First-principles data

## Na atom dissolved interstitially in amorphous SrTiO$_3$, charge state +1, averaged over cells
DD-PBE0 on r2SCAN geometries results
remark: not checked against measurements; a learned potential made the glass
barrier for 10 Å migration out of its deepest site: 1.52 eV